At the DFT-r2SCAN level, the (001) LaPtAl surface (Pnma) (t_film = 15.6 Å) shows a WF of 2.73 eV.
According to DFT-HSE06, the (100) Ti2PtAl3 surface (Cmmm) (t_film = 9.5 Å) has a WF of 4.03 eV.